Computed values

monoclinic Ga2Al4N3P3 (#8)
functional: HSE06 hybrid DFT
computed widest gap near the Fermi level: 1.058 eV
computed gap between filled and empty levels: 1.058 eV

trigonal HgZn5Se3Te3 (#156)
functional: HSE06 hybrid DFT
computed widest gap near the Fermi level: 1.134 eV
computed gap between filled and empty levels: 1.134 eV

rhombohedral Sr3Lu4O9 (#146)
functional: HSE06 hybrid DFT
computed widest gap near the Fermi level: 4.986 eV
computed gap between filled and empty levels: 4.986 eV

trigonal KAgZrF6 (#149), neutral interstitial H atom, 27-atom cell
functional: HSE06 hybrid DFT
computed widest gap near the Fermi level: 3.306 eV
computed gap between filled and empty levels: 1.735 eV
net spin moment of the cell: 1 μB
largest spin moment on one atom: 0.205 μB

wurtzite-derived BeSiN2, Re at the Si position, 1 in 8
functional: r2SCAN+D3(BJ)
computed widest gap near the Fermi level: 2.179 eV
computed gap between filled and empty levels: 0.648 eV

rhombohedral KClF2 (#166)
functional: HSE06 hybrid DFT
computed widest gap near the Fermi level: 5.147 eV
computed gap between filled and empty levels: 5.147 eV

Ga7P6As (R3m), Ge substituting for Ga (site 6 of 7), 1 in 21
functional: vdW-DF-C09
computed widest gap near the Fermi level: 0.839 eV
computed gap between filled and empty levels: 0.000 eV

HfTiS2Se2 (P3m1)
functional: PBE0-1/3
computed widest gap near the Fermi level: 1.930 eV
computed gap between filled and empty levels: 1.930 eV

orthorhombic Ti5Pt5Ge2Si3 (#44), Hf at the Ti position (site 1 of 3), 1 in 10
functional: HSE06 hybrid DFT
computed widest gap near the Fermi level: 1.696 eV
computed gap between filled and empty levels: 1.696 eV

3R graphite (C), substitutional Cl dopant, 1.56% Cl
functional: HSE06 hybrid DFT
computed widest gap near the Fermi level: 0.323 eV
computed gap between filled and empty levels: 0.000 eV
experimental value: undoped C (diamond, Fd-3m): band gap = 5.6 eV (0 K)

monoclinic Pb2ZrTiO6 (#8)
functional: HSE06 hybrid DFT
computed widest gap near the Fermi level: 3.928 eV
computed gap between filled and empty levels: 3.928 eV

Ti2Si3C5 (Imm2), neutral Si-on-Ti antisite, 50-atom cell
functional: HSE06 hybrid DFT
computed widest gap near the Fermi level: 1.801 eV
computed gap between filled and empty levels: 1.801 eV

Cd8S7Se (Pmm2)
functional: DFT (PBEsol)
computed widest gap near the Fermi level: 0.875 eV
computed gap between filled and empty levels: 0.875 eV

monoclinic BaThP2O8 (#15), neutral vacant Th site, 48-atom cell
functional: HSE06 hybrid DFT
computed widest gap near the Fermi level: 5.588 eV
computed gap between filled and empty levels: 0.981 eV
net spin moment of the cell: 4 μB
largest spin moment on one atom: 0.583 μB

orthorhombic K2Ag2TiS4 (#21), neutral Ag antisite on the Ti site, 36-atom cell
functional: DFT (PBEsol)
remark: doubtful: the moment doesn't fit the electron count, so bands are partly filled on this k-mesh
computed widest gap near the Fermi level: 1.575 eV
computed gap between filled and empty levels: 0.000 eV

triclinic Al7P4As3 (#1), neutral As antisite on the P site (site 1 of 2), 28-atom cell
functional: HSE06 hybrid DFT
computed widest gap near the Fermi level: 2.135 eV
computed gap between filled and empty levels: 2.135 eV